Pb$_{8}$Sn$_{2}$Se$_{5}$Te$_{5}$ (space group P1, triclinic), S$_\text{Te}$ (site 2 of 5), 1 in 10; HSE06 (remark: doubtful: it includes the strain energy of another functional's geometry); ΔE$_{sub}$ 0.05 eV
MnGaGe (space group P4/nmm, tetragonal); PET-OMat-S (machine-learned potential); stiffness matrix element C44 62.35 GPa; Poisson's ratio (Voigt–Reuss–Hill average) 0.285; longitudinal wave velocity of the polycrystalline aggregate 4.917 km/s; speed of sound (shear waves, polycrystal) 2.695 km/s; Debye temperature derived from elastic moduli 361.5 K
(100)-oriented Mg$_{2}$ZnS$_{2}$Se surface (space group Cmc2$_{1}$, orthorhombic), 11.9 Å film; HISS; theoretical band gap E$_{g}$ 4.31 eV
ScZrRu$_{2}$ (space group Fm$\bar{3}$m, cubic), neutral V$_\text{Ru}$, 32-atom cell; r2SCAN (remark: doubtful: the average over energy may be far from the value at the Fermi level itself, and can even change the other way); density of states within about 0.4 eV of the Fermi energy 0.461 states/eV per atom
(110)-oriented Cs$_{4}$TlCl$_{5}$ surface (space group I4, tetragonal), 22.7 Å film; HSE06; theoretical band gap E$_{g}$ 4.97 eV
CsAgSnCl$_{6}$ (space group P312, trigonal); MACE-MPA-0 (machine-learned potential); shear modulus (VRH average) 3.12 GPa; VRH Young's modulus 8.47 GPa; stiffness matrix element C11 20.36 GPa; stiffness matrix element C12 13.57 GPa; stiffness matrix element C13 6.29 GPa; stiffness matrix element C33 9.08 GPa
Hf3TiSe8 (space group R-3m), sheet, 1 layer; vdW-DF3-opt1; E$_{vac}$ − E$_{VBM}$ 5.56 eV
(100)-oriented Mg$_{2}$AgAlS$_{4}$ surface (space group I$\bar{4}$2m, tetragonal), 14.2 Å film; r2SCAN+rVV10; E$_{vac}$ − E$_{VBM}$ 6.52 eV
Y3TaPt12 (space group P4/mmm), neutral Pt-on-Y antisite (site 2 of 2), 32-atom cell; HSE06; density of states within about 0.4 eV of the Fermi energy 0.488 states/eV per atom
Co3Si7 (space group Im-3m); GFN1-xTB (tight binding); shear modulus (VRH average) 10.96 GPa; VRH Young's modulus 32.08 GPa; stiffness matrix element C11 213.3 GPa; stiffness matrix element C12 117.4 GPa; stiffness matrix element C44 1.23 GPa; Poisson's ratio (Voigt–Reuss–Hill average) 0.464
Ag$_{6}$InSn (space group P$\bar{6}$m2, hexagonal), Ga$_\text{Sn}$, 1 in 6; r2SCAN; ΔE$_{sub}$ -0.03 eV
(100)-oriented SrPd$_{2}$InSn surface (space group P4/nmm, tetragonal), 9.3 Å film; SevenNet-l3i5 (machine-learned potential); E$_{surf}$ 0.57 J/m^2
WMo$_{3}$S$_{3}$Se$_{5}$ (space group Cm, monoclinic), neutral V$_\text{Mo}$ (next to 4 S and 2 Se), 24-atom cell, from the pure elements; HSE06+D3(BJ) (remark: doubtful: it includes the strain energy of another functional's geometry); formation enthalpy 6.60 eV
Ir7Rh3 (space group C2/m), (010) surface, 5.7 Å film; PBEsol; E$_{surf}$ 3.19 J/m^2
SrPtAl6 (space group P4/mmm), neutral H interstitial, 32-atom cell, from the pure elements; r2SCAN+SOC (remark: doubtful: it includes the strain energy of another functional's geometry); formation enthalpy 0.57 eV
(11$\bar{2}$0)-oriented Ra$_{2}$AsI surface (space group R$\bar{3}$m, rhombohedral), 7.4 Å film; HSE06; E$_{vac}$ − E$_{CBM}$ 2.39 eV
PdFeOTe (space group P4/nmm), (101) surface, 7.0 Å film; r2SCAN (remark: doubtful); electron work function 4.67 eV
Ta2W3MoN6 (space group P3m1), neutral N vacancy (next to 3 Mo and 1 W), 48-atom cell; r2SCAN+SOC; density of states within about 0.4 eV of the Fermi energy 0.525 states/eV per atom
(100)-oriented Hf$_{2}$N$_{2}$Se surface (space group Immm, orthorhombic), 5.3 Å film; r2SCAN; electron work function 4.30 eV
CoCu$_{4}$, thin (0001)-oriented layer, about 10 Å thick ({111} on the underlying cubic axes), with Fe for the outermost Cu; rVV10+SOC; density of states within about 0.2 eV of the Fermi energy 1.068 states/eV per atom; largest atomic spin magnetic moment 2.393 Bohr magnetons; highest atom-resolved orbital moment m$_{L}$ in absolute value 0.096 Bohr magnetons
Sn$_{3}$PbF$_{12}$ (space group P4/mmm, tetragonal); PBEsol (remark: doubtful: the cell's symmetry or starting geometry may have kept it from a lower structure); average electron effective mass 0.50 m_0
YScPd2 (space group Fm-3m); r2SCAN+SOC; density of states within about 0.4 eV of the Fermi energy 0.632 states/eV per atom
TiAu$_{4}$ (space group I4/m, tetragonal), Hf$_\text{Au}$, 25% Hf; r2SCAN; unit-cell parameter c 3.398 Å; average of the 12 shortest interatomic distances from the doping site 3.003 Å; relative change in volume per atom 6.289 %
VW2GeSi5 (space group I4mm), Mo substituting for V, 1 in 4; r2SCAN; lattice parameter along the a axis 3.206 Å; unit-cell parameter c 23.61 Å; average of the 10 shortest interatomic distances from the doping site 2.628 Å; relative change in volume per atom 0.453 %